First-principles data

6H-SiC
functional: GFN1-xTB (tight binding)
E − E(R3m): 3.54 meV per atom